Simulation summary

compound	case	functional	remark	energy of mixing from SnSSe and SnSTe as such sheets [meV/atom]
Sn2S2TeSe	sheet	PET-OMAD-S (machine-learned potential)	doubtful: the cell and its end members may not have kept one structure	2.305